First-principles data

We ran r2SCAN meta-GGA on CsKRb2Mg4Bi4 (I4mm) (on the lattice of CsKRb2Mg4Sb4) and found that its lowest optical phonon frequency at Γ (imaginary shown as negative) is 51.75 cm^-1.
When half-Heusler PtTiGe (F-43m, No. 216) ((001) biaxial strain, ε_∥ = +1.6%, ε_⊥ = 0) is calculated with PET-OMat-S (machine-learned potential), the lowest optical phonon frequency at Γ (imaginary shown as negative) is 176.0 cm^-1.
We ran DFT (PBEsol) on Sn5S2Se2Te (R3m, No. 160) (-1.2% (10-10) biaxial strain) and found that its lowest optical phonon frequency at Γ (imaginary shown as negative) is 19.96 cm^-1.
We ran r2SCAN+D3(BJ) on TaHf2Se4Te2 (P3m1, No. 156) (uniaxial strain ε = +0.5% along [1-100]) and found that its lowest optical phonon frequency at Γ (imaginary shown as negative) is 17.66 cm^-1.